cubic CrCs2I6In in Fm-3m, no. 225
functional: DFT-LDA
remark: not the ground state
net magnetization: 0.3 μB/atom

tetragonal AgGaMn2Se4 in I-42m, no. 121, at the lattice parameters of AgZn2GaSe4
functional: r²SCAN
net magnetization: 1.2 μB/atom